Computed values

| crystal | symmetry | theory | volume [Å³ per atom] |
|---|---|---|---|
| Sc2CuC2 | C2/m, monoclinic | r2SCAN | 14 |